DFT results

[HSE06 hybrid DFT] Mg4Ge2SnSiN8 [No. 5]: ΔH_mix relative to Mg2GeSiN4 (I-4) and Mg2GeSnN4 (I-4) = 25.63 meV atom⁻¹